Computed values

scalar-relativistic LDA predicts that the Sc–Pb pair (neutral atoms, isolated) (lowest electronic state found, head-on collision, vs. center-of-mass energy) (remark: not checked against measurements; lacks spin-orbit coupling, which matters here) has a distance of closest approach at 1 eV of 2.000 Å, a distance of closest approach at 3 eV of 1.896 Å, a distance of closest approach at 10 eV of 1.699 Å, a distance of closest approach at 30 eV of 1.458 Å and a distance of closest approach at 100 eV of 1.157 Å.
LAK on r2SCAN geometries predicts that an O atom (bonded to 3 In and 1 Ga; 2.76 Å from the defect) at an O vacancy holding two H (charge +2; as one H on metal and a hydroxyl; the missing O was bonded to 2 Ga and 1 Zn; nearest metals Ga at 1.9 Å, Ga at 1.9 Å, Zn at 2.6 Å, In at 3.6 Å and Ga at 3.8 Å) in amorphous InGaZnO4 of low density (5.24 g/cm³) (remark: such values missed their lab check; a learned potential made the glass) has an electric quadrupole coupling constant C_Q of the O-17 nucleus of -2.36 MHz.
ωB97M-V/SMD//B3LYP-D4 predicts that HF-assisted hydrolysis of the Si–O bond in the SiO2 cluster model Si(OH)F2-OSiH3 in aqueous solution (explicit solvation by 3 further H2O, 1 mol dm⁻³ etchant, associative mechanism as an alternative to the lowest route found) (remark: this method missed its lab check) has a ΔG‡ at 25 °C (maximum rise in G from the reactants or any prior minimum) of 53.1 kJ mol⁻¹.
r2SCAN+rVV10 predicts that the reaction In* + F* + HCOOH(g) → In(HCOO)* + HF(g) at a top In atom (originally bonded to 3 O and 3 F) on fluorine-terminated bixbyite-type In2O3(111) with a F surface density of 3.4 nm⁻² (periodic surface cell, 1.78 nm² in area) (remark: not checked against measurements; a state may be metastable) has a reaction energy for uptake of the ligand of -0.04 eV.